Computed values

r2SCAN on PBEsol geometries run on NiAl (Pm-3m), randomly placed interstitial C atoms, 2.8 per 100 lattice sites, begun on the site that a DFT search chose (remark: the interstitials may not be on their most stable site; many interstitials left their starting site) finished: energy shift per interstitial if initialised instead on the learned-potential site = -0.02 eV